Compound, System, Method, Remark, Result
oxygen outdiffusion at the ruthenium (10-10) surface, "weakest-bound O_ads of 10 per cell (14.4 atoms nm⁻²), starting 2.15–4.3 Å below the surface and ending in the first 2.15 Å below it, both at minimum-energy sites, coadsorbates staying on the surface", BEEF-vdW on rescaled rev-vdW-DF2 geometries, not checked against measurements, overall activation energy (no ZPE) 1.22 eV
clean (010)-oriented β-Ga2O3 surface, "etch step (*F)(*O)2(*OH)GaF2 → the surface without it + GaF3(g) (GaF3 leaving; once the site has reacted with 3 HF), lateral cell size: 1.37 nm²", HSE06-D3(BJ)//r2SCAN+rVV10, "not checked against measurements; it's only for a move to another site; other bonds change too; the saddle may be that of another motion; the surface is metastable, as it has a lower form", "max(E_later − E_earlier) over all pairs of states on the reaction pathway, desorption included 3.68 eV"
OH-covered a-Ta2O5 with 4.7 OH nm⁻², "reaction O-Ti(OiPr)3* + H2O → O-Ti(OH)(OiPr)2* + iPrOH (co-reactant's ligand exchange; following O-H* + Ti(OiPr)4 → O-Ti(OiPr)3* + iPrOH; the grafted Ti is bonded to two O and one OH of the surface), 1.27 nm² simulation cell", ωB97M-V//r2SCAN+rVV10, "r2SCAN+rVV10 missed its lab check on barriers; one patch of a glass that a learned potential made; the barrier may be largely the molecule's release from another site; the path ends above the lowest product, and the step's own rise may be far lower", "max(E_j − E_i) over all states i and later states j of the reaction path, including the desorbed state 1.86 eV"
F out-diffusion at Si-terminated PtSi(011), "b shortest, c longest (b < a < c), F layer of 5.1 nm⁻², 4 per cell, least tightly bound atom from its most stable site at depth ≤ 2.37 Å to its most stable site on the surface, with the others still on the surface", BEEF-vdW on rescaled rev-vdW-DF2 geometries, not checked against measurements; the saddle leads to a state with a displaced host atom, overall activation energy (no ZPE) 1.20 eV
"inward H transport at the spin-polarized, ferromagnetic Ni(111) surface", "5 H adatoms per cell (10.5 per nm²), the least tightly bound one going from its lowest-energy absorbed state up to 2.15 Å deep to the lowest-energy one 2.15–4.3 Å deep, the rest staying on the surface", r2SCAN+rVV10 on rescaled rev-vdW-DF2 geometries, not checked against measurements, overall activation energy (no ZPE) 0.53 eV
(110) surface of RuAl with 1.0 terrace F per nm², "etch step *RuF2 + *F → RuF3(g) (the Ru is an adatom, and takes F from the terrace), in-plane supercell area: 1.00 nm2", r2SCAN+rVV10, not checked against measurements; a higher saddle may lie on the way; a structure isn't fully relaxed; r2SCAN+rVV10's magnetism here may be an artefact; the open-shell product is less sure, largest cumulative energy rise from any state to a later one on the reaction and desorption pathway 5.40 eV
hydroxylated m-HfO2(-111) slab carrying 2.3 terminal OH and 2.3 bridging OH groups per square nanometre, "reaction O-H* + BBr3 → O-BBr2* + HBr (first ligand exchange), computational cell spanning 1.31 nm^2", HSE06-D3(BJ)//r2SCAN+rVV10, "r2SCAN+rVV10 missed its lab check on barriers; a higher saddle may lie on the way; a lower path may exist; the path ends above the lowest product, and the step's own rise may be far lower; the products lie above the transition state; the saddle covers only a later part of the step", "overall barrier E_b (biggest climb from any state to a downstream state, up to and including desorption) 1.79 eV"
H in-diffusion at θ-CuAl2(001) (Al termination), "H areal density 1.4 nm⁻², from the energetically preferred site in the top 2.15 Å to that 2.15–5 Å below the surface", rev-vdW-DF2, not checked against measurements, overall activation energy (no ZPE) 0.24 eV; zero-point energy (ZPE) contribution to the activation barrier -0.04 eV; ν_0(300 °C) 1.2e+13 s⁻¹
"monoclinic ZrO2(-111) surface, hydroxylated to 2.3 terminal OH nm⁻² and 2.3 bridging OH nm⁻², with 2.3 H2O nm⁻²", "reaction O-H* + Ti(OiPr)4 → O-Ti(OiPr)3* + iPrOH (first ligand exchange), 1.33 nm² simulation cell", HSE06-D3(BJ)//r2SCAN+rVV10, "r2SCAN+rVV10 missed its lab check on barriers; the path ends above the lowest product, and the step's own rise may be far lower", "max(E_j − E_i) over all states i and later states j of the reaction path, including the desorbed state 1.55 eV"
α-cristobalite SiO2(101) with 4.9 single silanols per nm², "reaction O-SiH2(NHtBu)* + OH → O-SiH2(OH)* + NHtBu (ligand's substitution by a radical; following O-H* + SiH2(NHtBu)2 → O-SiH2(NHtBu)* + tBuNH2; the grafted Si is bonded to one O of the surface), 1.63 nm² cell", ωB97M-V//r2SCAN+rVV10, not checked against measurements; no saddle was found, "max(E_j − E_i) over all states i and later states j of the reaction path, including the desorbed state 0.87 eV"
MgF2 (110) surface, "ligand transfer F* + SiBr4 → Br* + SiFBr3, which hands Br to a top Mg atom (originally bonded to 5 F), in-plane supercell area: 1.58 nm2", RPBE//r2SCAN+rVV10, r2SCAN+rVV10 missed its lab check on barriers; a more strongly bound state lies off this path, largest cumulative energy rise from any state to a later one on the reaction and desorption pathway 1.05 eV
upward diffusion of subsurface oxygen at the Si/Ti-terminated (0001) facet of Ti5Si3, "weakest-bound O_ads of 2 per cell (4.2 atoms nm⁻²), starting 2.15–4.3 Å below the surface and ending in the first 2.15 Å below it, both at minimum-energy sites, coadsorbates staying on the surface", rev-vdW-DF2, "not checked against measurements; run without spin, though it may be magnetic", overall activation energy (no ZPE) 3.01 eV; zero-point energy (ZPE) contribution to the activation barrier -0.01 eV; ν_0(300 °C) 5.7e+12 s⁻¹
ScF3 (100) facet at its site of sixfold coordination, "ligand transfer F* + SiCl2(CH3)2 → Cl* + SiFCl(CH3)2, which hands Cl to a top Sc atom (originally bonded to 6 F), in-plane supercell area: 1.62 nm2", r2SCAN+rVV10, this method missed its lab check on barriers; a lower path may exist; a more strongly bound state lies off this path; other bonds change too; the barrier may be largely the molecule's release from another site; the saddle covers only part of the step, largest cumulative energy rise from any state to a later one on the reaction and desorption pathway 1.03 eV
α-AlF3(01-12) at its fivefold site, "ligand transfer F* + SOCl2 → Cl* + SOFCl, which hands Cl to a top Al atom (originally bonded to 5 F), 1.92 nm² cell", r2SCAN+rVV10, this method missed its lab check on barriers; a higher saddle may lie on the way; a lower path may exist; the barrier may be largely the molecule's release from another site; the ligand ends on another atom, largest cumulative energy rise from any state to a later one on the reaction and desorption pathway 1.81 eV
fluorine outdiffusion at the molybdenum (111) surface, "1.9 F atoms/nm², from the lowest-energy site at a depth of 2.15–4.3 Å to the lowest-energy site within 2.15 Å below the surface", rev-vdW-DF2, not checked against measurements, overall activation energy (no ZPE) 0.35 eV; zero-point energy (ZPE) contribution to the activation barrier -0.02 eV; ν_0(300 °C) 7.5e+12 s⁻¹
outward diffusion of C at the Si-terminated C49-TiSi2(021) surface, "axes a < c < b, 1.2 C atoms/nm², from its most stable site up to 2.37 Å deep to that on the surface", rev-vdW-DF2, not checked against measurements; the real surface would probably be partly covered by its own adatoms, overall activation energy (no ZPE) 0.68 eV; zero-point energy (ZPE) contribution to the activation barrier -0.05 eV; ν_0(300 °C) 9.6e+12 s⁻¹
inward diffusion of N at the Si-terminated NbSi2(10-12) surface, "the most weakly bound atom of an adsorbed layer of 9.8 N atoms/nm² (10 per cell), with the others left on the surface, from its most stable site up to 2.15 Å deep to that 2.15 to 4.3 Å deep", BEEF-vdW on rescaled rev-vdW-DF2 geometries, "not checked against measurements; the layer reconstructs the surface, and other reconstructions may be lower", overall activation energy (no ZPE) 1.85 eV
InF3 (01-12) surface, "ligand transfer F* + SiBr4 → Br* + SiFBr3, which hands Br to a top In atom (originally bonded to 6 F), in-plane supercell area: 1.17 nm2", ωB97M-V//r2SCAN+rVV10, r2SCAN+rVV10 missed its lab check on barriers; a more strongly bound state lies off this path, largest cumulative energy rise from any state to a later one on the reaction and desorption pathway 0.28 eV
4H-SiC(0001) slab whose top Si atoms each carry one OH, "reaction O-H* + SiH3(NiPr2) → O-SiH3* + HNiPr2 (first ligand exchange), 0.98 nm² simulation cell", rev-vdW-DF2//r2SCAN+rVV10, r2SCAN+rVV10 missed its lab check on barriers; a higher saddle may lie on the way; a lower path may exist; includes a rearrangement after desorption; on the hexagonally stacked one of this polytype's two terraces, "max(E_j − E_i) over all states i and later states j of the reaction path, including the desorbed state 0.59 eV"
bare GaAs(110), "etch step (*As)2(*AsBr)GaBr → the surface without it + GaBr(g) (GaBr leaving; once the site has reacted with 1 Br2), 1.35 nm² cell", RPBE//r2SCAN+rVV10, not checked against measurements; a spin crossing wasn't calculated; it's only for a move to another site; the saddle may be that of another motion, "max(E_later − E_earlier) over all pairs of states on the reaction pathway, desorption included 1.95 eV"
B out-diffusion at Si-terminated ZrSi2(021), "c < a < b setting, B coverage 1.6 nm⁻², lowest-energy subsurface site (depth ≤ 2.58 Å) → lowest-energy surface site", RPBE on rescaled rev-vdW-DF2 geometries, "not checked against measurements; metastable, as a structure with a displaced host atom lies lower; the saddle leads to a state with a displaced host atom", overall activation energy (no ZPE) 0.42 eV
(0001) face of β-Si3N4 carrying 6.0 Si–H and 6.0 NH per nm², "etch step (*N)2(*NH)SiH + HF(g) + H2O(g) → (*N)(*NH)SiHF + *NH + H2O(g) (HF breaking the Si-N back bond (to *N), with H2O as the proton's relay), lateral cell size: 1.50 nm²", HSE06-D3(BJ)//r2SCAN+rVV10 with a ωB97M-V cluster correction, r2SCAN+rVV10 missed its lab check on barriers; a better way to the gas may need less, "max(E_later − E_earlier) over all pairs of states on the reaction pathway, desorption included 0.93 eV"
"bixbyite-phase In2O3(111) after hydroxylation, with 3.4 μ-OH per nm²", "etch step *In + *OH + HF(g) + NH3(g) → *In-F + H2O(g) + NH3(g) (HF turning OH into H2O, with NH3 as the proton's relay), lateral cell size: 1.78 nm²", r2SCAN+rVV10, not checked against measurements; a better way to the gas may need less; a higher saddle may lie on the way; includes a rearrangement after desorption; the barrier may be largely the molecule's release from another site; the saddle covers only a later part of the step, "max(E_later − E_earlier) over all pairs of states on the reaction pathway, desorption included 2.04 eV"
bare GaSb(110), "etch step *Ga + *SbH2 + HBr(g) → *Ga-Br + SbH3(g) (HBr turning SbH2 into SbH3; once the site has reacted with 2 HBr), 1.58 nm² cell", RPBE//r2SCAN+rVV10, not checked against measurements; a better way to the gas may need less; a higher saddle may lie on the way; the barrier may be largely the molecule's release from another site; the saddle covers only a later part of the step, "max(E_later − E_earlier) over all pairs of states on the reaction pathway, desorption included 0.65 eV"